r²SCAN + one-dimensional multiphonon theory with HSE06 coupling predicts that an O interstitial in sapphire (Al2O3) (net spin 0 μB at charge 0 and 1 μB at charge -1) (remark: one charge is never the lowest (negative U); other routes probably dominate; such values missed their lab check badly, and real capture can be far faster) has a direct multiphonon capture cross-section at 300 K (hole capture at charge -1) of 2.1e-17 cm².
HSE06 on r²SCAN+rVV10 geometries predicts that vacancy-compensated Sr-doped Pca2₁ ZrO2, Sr on 3.12% of cation sites and vacancies on 1.56% of O sites ((111) film at -1% biaxial strain, one quasi-random Zr31SrO63 cell, uniform polarization reversal with oxygen crossing the cation planes, through Pbcm) (remark: not checked against measurements) has a switching barrier of 153.3 meV per formula unit.